{"compound": "Mg3 Pd2 Rh1 Y3", "space_group": "P31m", "system": "neutral interstitial B (Bᵢ), 27-atom cell", "method": "r2SCAN", "density of states within about 0.4 eV of the Fermi energy [states/eV per atom]": 0.645}
{"compound": "marcasite-type RuN₂", "method": "r2SCAN", "density of states within about 0.4 eV of the Fermi energy [states/eV per atom]": 0.432}
{"compound": "Hf2 Mo1 Pt1 Si2", "space_group": "Pmc2₁", "system": "Si-site Sn (Sn_Si) (site 1 of 2), 1 in 8", "method": "mBEEF", "density of states within about 0.4 eV of the Fermi energy [states/eV per atom]": 0.548}
{"compound": "Co1 Mo5 Ta6", "space_group": "Immm", "method": "r2SCAN", "density of states within about 0.4 eV of the Fermi energy [states/eV per atom]": 0.590}
{"compound": "As4 Fe1", "space_group": "C2/m", "method": "PBEsol", "density of states within about 0.4 eV of the Fermi energy [states/eV per atom]": 0.235}
{"compound": "As1 Mo1 Ni1", "space_group": "P6̄2m", "system": "As-site Ge (Ge_As) (3-fold site), 1 in 9", "method": "PBEsol", "density of states within about 0.4 eV of the Fermi energy [states/eV per atom]": 0.706}
{"compound": "Au1 Pt12 Sb3", "space_group": "P4/mmm", "system": "neutral interstitial Sb (Sbᵢ), 32-atom cell", "method": "LDA", "remark": "doubtful: the cell's symmetry or starting geometry may have kept it from a lower structure", "density of states within about 0.4 eV of the Fermi energy [states/eV per atom]": 0.659}
{"compound": "A15 Mo3Ge", "space_group": "Pm-3n", "system": "neutral C interstitial, 32-atom cell", "method": "PBEsol", "density of states within about 0.4 eV of the Fermi energy [states/eV per atom]": 0.526}
{"compound": "Pd9 V1 Zn2", "space_group": "P4/mmm", "system": "neutral vanadium-site vacancy (v_V), 48-atom cell", "method": "r2SCAN", "density of states within about 0.4 eV of the Fermi energy [states/eV per atom]": 0.888}
{"compound": "Au3 Ba2 Sn1 Zn4", "space_group": "C222", "system": "neutral Zn-on-Au antisite defect (Zn_Au) (4-fold site), 30-atom cell", "method": "PBEsol", "density of states within about 0.4 eV of the Fermi energy [states/eV per atom]": 0.491}
{"compound": "Au5 Cu3", "space_group": "P4/mmm", "system": "Cu-site Ag (Ag_Cu) (site 1 of 2), 16.7% Ag", "method": "GAM", "density of states within about 0.4 eV of the Fermi energy [states/eV per atom]": 0.278}
{"compound": "Al12 Mo1", "space_group": "Im3̄", "system": "Al-site Ti (Ti_Al), 4.17% Ti", "method": "r2SCAN", "density of states within about 0.4 eV of the Fermi energy [states/eV per atom]": 0.373}
{"compound": "I9 Ni2 Pt1", "space_group": "P3", "method": "r2SCAN", "density of states within about 0.4 eV of the Fermi energy [states/eV per atom]": 0.671, "spin polarization near the Fermi level [%]": 1.45, "largest local magnetic moment (spin contribution) [μ_B]": 1.250}
{"compound": "Al2 C2 Hf1 V3", "space_group": "P3m1", "system": "vanadium-site Mo (Mo_V) (site 3 of 3), 1 in 12", "method": "r²SCAN+SOC", "density of states within about 0.4 eV of the Fermi energy [states/eV per atom]": 0.486}
{"compound": "CaCrMnP2", "space_group": "I-4m2", "system": "Na substituting for Ca, 1 in 5", "method": "PBEsol", "density of states within about 0.4 eV of the Fermi energy [states/eV per atom]": 0.673, "spin polarization near the Fermi level [%]": -0.13, "total magnetic moment per cell [μ_B]": 15.05, "largest local magnetic moment (spin contribution) [μ_B]": 1.700}
{"compound": "Cu3 Pd1 Pt2", "space_group": "P4/mmm", "method": "LDA", "density of states within about 0.4 eV of the Fermi energy [states/eV per atom]": 1.047}
{"compound": "Li2ZnSi", "space_group": "P-3m1", "method": "HSE06", "density of states within about 0.4 eV of the Fermi energy [states/eV per atom]": 0.062}
{"compound": "C1 La1 Mo2 Si2", "space_group": "P4/mmm", "system": "Si-site Sn (Sn_Si), 1 in 8", "method": "HSEsol", "density of states within about 0.4 eV of the Fermi energy [states/eV per atom]": 0.348}
{"compound": "Hf1 N5 Ti1 Zr3", "space_group": "I4mm", "system": "N-site F (F_N) (next to 4 Hf and 2 Zr), 1 in 25", "method": "r²SCAN+D3(BJ)", "density of states within about 0.4 eV of the Fermi energy [states/eV per atom]": 0.365}
{"compound": "SrAuSi", "space_group": "P3m1", "method": "HSE03", "density of states within about 0.4 eV of the Fermi energy [states/eV per atom]": 0.473}
{"compound": "Pd14 Sb1 Sn1", "space_group": "P4/mmm", "system": "neutral Pd-site vacancy (V_Pd) (site 3 of 5), 32-atom cell", "method": "PBEsol", "density of states within about 0.4 eV of the Fermi energy [states/eV per atom]": 1.013}
{"compound": "BaPdSn", "space_group": "P213", "method": "HSE06", "density of states within about 0.4 eV of the Fermi energy [states/eV per atom]": 0.268}
{"compound": "Se1 Te7 V3 W1", "space_group": "Cm", "system": "neutral interstitial O (Oᵢ), 36-atom cell", "method": "r²SCAN+rVV10", "density of states within about 0.4 eV of the Fermi energy [states/eV per atom]": 0.358, "spin polarization near the Fermi level [%]": 28.31, "total magnetic moment per cell [μ_B]": 8.677, "largest local magnetic moment (spin contribution) [μ_B]": 1.278}
{"compound": "Pt9 V2 Zn1", "space_group": "P4/mmm", "system": "neutral Zn-site vacancy (v_Zn), 48-atom cell", "method": "r²SCAN+D3(BJ)-ATM", "density of states within about 0.4 eV of the Fermi energy [states/eV per atom]": 0.813, "spin polarization near the Fermi level [%]": 33.31, "total magnetic moment per cell [μ_B]": 6.881, "largest local magnetic moment (spin contribution) [μ_B]": 1.361}
{"compound": "La6 S8 Y1", "space_group": "I4/mmm", "system": "neutral La-site vacancy (V_La), 30-atom cell", "method": "HSE06", "remark": "doubtful", "density of states within about 0.4 eV of the Fermi energy [states/eV per atom]": 0.294}
{"compound": "Hf4Ru7Ge6", "space_group": "Im-3m", "system": "Y substituting for Hf, 1 in 8", "method": "r2SCAN", "density of states within about 0.4 eV of the Fermi energy [states/eV per atom]": 0.494}
{"compound": "Bi1 La14 Mg1", "space_group": "P4/mmm", "system": "neutral interstitial La (Laᵢ), 32-atom cell", "method": "HSE06", "density of states within about 0.4 eV of the Fermi energy [states/eV per atom]": 1.033}
{"compound": "Sc2Co3In", "space_group": "P63/mmc", "method": "HSE06", "remark": "doubtful: it relaxed to a cell whose proportions differ from the given one's by over 8%", "density of states within about 0.4 eV of the Fermi energy [states/eV per atom]": 0.416, "spin polarization near the Fermi level [%]": -18.70, "largest local magnetic moment (spin contribution) [μ_B]": 1.988}
{"compound": "tetragonal SrCuO₂", "method": "v2-sregTM", "density of states within about 0.4 eV of the Fermi energy [states/eV per atom]": 0.188}
{"compound": "Al1 B4 Ti3", "space_group": "Pmmm", "system": "neutral B-site vacancy (V_B) (8-fold site), 32-atom cell", "method": "r²SCAN+rVV10", "density of states within about 0.4 eV of the Fermi energy [states/eV per atom]": 0.377}
{"compound": "Al6 Co1 Ni1", "space_group": "P6̄m2", "method": "r2SCAN", "density of states within about 0.4 eV of the Fermi energy [states/eV per atom]": 0.305}
{"compound": "TiV3C2Ge2", "space_group": "P3m1", "system": "Al substituting for Ge (6-fold site), 1 in 8", "method": "r²SCAN-L", "density of states within about 0.4 eV of the Fermi energy [states/eV per atom]": 0.620}